Calculated properties

When a Zn atom (bonded to 4 O; 3.95 Å from the defect) at an O vacancy with one H 2.8 Å away (charge -1; as H on metal; the missing O was bonded to 3 Ga; the metals nearest to the vacant site are Ga at 1.5 Å, Ga at 1.6 Å, Ga at 2.5 Å, Zn at 3.3 Å and Zn at 3.7 Å) in amorphous Ga-Zn oxide (Ga:Zn = 1:2) is calculated with HSE06 on r2SCAN geometries (remark: such values missed their lab check; a learned potential made the glass; metals trap two of the electrons, and in HSE06 such forms are almost never as stable as charge +1), the ⁶⁷Zn quadrupole coupling C_Q (eQV_zz/h) is 29.2 MHz.

We ran HSE06-D3(BJ)//r2SCAN+rVV10 on a neutral O atom on P's site in H-terminated InP(001)-(2×2) (a single H on every dimer, surface cell of 1.39 nm²) (remark: r2SCAN+rVV10 missed its lab check; a structure isn't fully relaxed) and found that its segregation energy from the ninth atomic layer to the top atomic layer (a threefold site next to one anion) (negative if favourable) is -0.56 eV.

We ran r2SCAN + harmonic transition-state theory on an added oxygen atom in amorphous Ta$_{50}$C$_{25}$N$_{25}$ (average over structural realizations, tunnelling omitted) (remark: not checked against measurements; a saddle's energy may be too low, if the glass itself settled; a most stable site has a host atom moved to another place, and a lower one may have been missed; mostly host atoms move at a saddle, so the prefactor is poor; for H in metallic glasses such barriers are mostly above the measured ones; a learned potential made the glass; may be off by several orders of magnitude) and found that its log10 diffusivity (m²/s, 25 °C) is -50.3, its log10 diffusivity (m²/s, 100 °C) is -41.5 and its log10 diffusivity (m²/s, 400 °C) is -25.9.

When the Sc$_\text{Hf}$–F$_\text{O}$ complex in ferroelectric orthorhombic hafnium oxide (charge +1, spin 1/2, on the O site with 3 Hf at a mean 2.10 Å, about C1 symmetry, nucleus: Sc with 6 O at 2.08 to 2.27 Å and 1 F at 2.15 Å, part of the defect, 2.27 Å from the atom with the most spin) is calculated with DD-PBE0 on HSE06 geometries (remark: not checked against measurements; a lower, rearranged state exists; the electron may be partly the host's own), the C$_{Q}$(⁴⁵Sc) is 18.0 MHz.

We ran RPBE on r2SCAN geometries on a Na$_\text{Ta}$ center in cubic tantalum carbide (TaC) [No. 225] (remark: not checked against measurements) and found that its defect formation energy of dissolved Na, chemical potentials fixed by bulk Na and bulk Ta is 3.13 eV.

We ran r2SCAN on a Si vacancy near the 4H-SiC/nitrided SiO$_{2}$ interface, polar faces (depth 3.2 Å into 4H-SiC measured from interface 1, the (0001) Si face of 4H-SiC facing nitrided SiO$_{2}$) (remark: one site in one model; the defect moves or rebonds away from this site; a broken-symmetry spin state; the same calculation in HSE06 missed its lab check) and found that its defect level (0/-2) above E$_{V}$ of 4H-SiC is 1.48 eV.

We ran PBEsol on orthorhombic LiRh$_{3}$ [No. 44] and found that its lattice constant a is 2.6396 Å, its b lattice parameter is 8.5382 Å and its lattice constant c is 4.6247 Å.

We ran PBEsol on r2SCAN geometries on substitutional Na on the Ru site in amorphous Ru$_{80}$P$_{20}$ (sample mean, one value per site) (remark: not checked against measurements; a learned potential made the glass; only 1 site gave a value; sites were chosen for an easy hop of the host's atom) and found that its migration energy for exchange with a neighbouring Ru vacancy is 0.22 eV.

We ran HSE06 on r2SCAN geometries on the recoil ejection of NH3 from the surface of HF-modified β-Si$_{3}$N$_{4}$(0001) (6.0 NH$_{2}$ and 6.0 NH per nm², plus 1.3 added HF per nm²) (non-covalently held NH$_{3}$, kicked as one body along the outward surface normal, N depth 0.64 Å from the topmost atom, 1.50 nm² cell, 0 K) (remark: not checked against measurements) and found that its rigid separation energy of neutral NH$_{3}$ from the surface (no atoms relaxed) is 0.35 eV.

We ran r2SCAN+rVV10 on an O atom (bonded to C; O-C 1.14 Å) of intact adsorbed Ni(CO)4 on pristine copper (111) substrate (adsorption density 1.14 nm⁻²) and found that its height above the topmost non-hydrogen atom of the adsorbate-free surface is 5.0 Å.

We ran HSE06 on Fe on Ga's site next to Zn on Ga's site in beta-Ga2O3 [C2/m] (charge -1, spin 5/2, on the Ga site with 4 O at a mean 1.84 Å and the Ga site with 6 O at a mean 2.00 Å, about C1 symmetry, nucleus: O with 2 Ga at 1.83 Å and 1 Fe at 1.97 Å, 1.97 Å from the atom with the most spin) and found that its isotropic part of the ¹⁷O hyperfine tensor is -15.8 MHz, its ¹⁷O anisotropic HFCC A$_{aniso}$ (A∥ = A$_{iso}$ + 2A_aniso) is -1.96 MHz, its ¹⁷O quadrupolar coupling constant C$_{Q}$ is 5.99 MHz, its asymmetry parameter of the electric-field-gradient (EFG) tensor is 0.20, its net unpaired spin inside the atomic Voronoi polyhedron is 0.100 electrons and its spin-up minus spin-down s occupation in the atom's PAW sphere is 0.009 electrons.

When an N atom (bonded to 2 C and Hf, and to Ta of the surface; N-C 1.47 to 1.48 Å, N-Hf 2.13 Å, N-surface Ta 2.37 Å) of intact adsorbed Hf(NEtMe)4 on distorted cubic TaN(100) without adsorbates (adsorption density 0.65 nm⁻²) is calculated with r2SCAN ΔSCF on r2SCAN+rVV10 geometries (remark: not checked against measurements; the thin slab distorts; the surface is metastable, as it has a lower form; the slab is probably too thin, so it may be 0.4 eV off), the initial-state part of the N 1s shift (relative to N bonded to 2 C and Hf in gaseous Hf(NEtMe)4, after adding the adsorbate-free surface's work function) is 2.19 eV.